According to DFT (PBEsol), PbSi3C4 (space group Pmm2, no. 25) has a S-wave velocity of the polycrystalline material of 4.859 km/s and a θ_D^el of 698.7 K.

At the GFN1-xTB (tight binding) level, SnSi4Ge5 (space group Imm2, no. 44) shows a S-wave velocity of the polycrystalline material of 2.936 km/s and a θ_D^el of 338.7 K.

According to DFT (PBE), tetragonal WO3 (space group P4/nmm, no. 129) has a S-wave velocity of the polycrystalline material of 3.679 km/s and a θ_D^el of 500.9 K. In experiments on WO3 (phase not stated), the Debye temperature is 380 K (1 to 55 K, calorimetric, heat capacity).

According to DFT (PBEsol), D022 Pd3In (initial symmetry I4/mmm, configuration 2) has a S-wave velocity of the polycrystalline material of 2.134 km/s and a θ_D^el of 286.1 K.

According to MACE-MPA-0 (machine-learned potential), Cd3HgSTe3 (space group Imm2, no. 44) has a S-wave velocity of the polycrystalline material of 1.481 km/s and a θ_D^el of 153.1 K.

According to r2SCAN+D3(BJ), In3PSb2 (space group Imm2, no. 44) has a S-wave velocity of the polycrystalline material of 2.175 km/s and a θ_D^el of 229.3 K.

At the DFT (PBEsol) level, CuNiAl intermetallic (space group Pmmm, no. 47) shows a S-wave velocity of the polycrystalline material of 3.005 km/s and a θ_D^el of 416.1 K.

At the SevenNet-l3i5 (machine-learned potential) level, Pb4S3Se (space group P2/c, no. 13) shows a S-wave velocity of the polycrystalline material of 1.773 km/s and a θ_D^el of 194.5 K.

According to DFT (PBEsol), the scandium tantalum oxide ScTaO4 (space group Cmmm, no. 65) has a S-wave velocity of the polycrystalline material of 3.748 km/s and a θ_D^el of 546.7 K.

At the DFT-LDA level, Al2AsSb (space group P3m1, no. 156) shows a S-wave velocity of the polycrystalline material of 2.836 km/s and a θ_D^el of 319.5 K.

According to DFT (PBE), GaAl5N6 (space group P31m) has a S-wave velocity of the polycrystalline material of 5.662 km/s and a θ_D^el of 845.5 K.

According to DFT (PBEsol), Ti2GaAl intermetallic (space group Cmmm, no. 65) has a S-wave velocity of the polycrystalline material of 3.779 km/s and a θ_D^el of 501.9 K.